Simulation summary

RPBE//rev-vdW-DF2 predicts that the decomposition of surface-bound H2 to 2 surface-bound hydrogen atoms on Mo(110) already carrying 7.1 F per nm² (1.12 nm² cell) (remark: the saddle has no imaginary mode on a rigid slab; the saddle is mainly another motion than the bond's breaking) has a reverse activation barrier from the separately adsorbed products of 0.90 eV, an energy of the transition state relative to the gas-phase reactant of 0.31 eV and an energy of the transition state less that on the clean surface, both relative to the gas of 0.45 eV.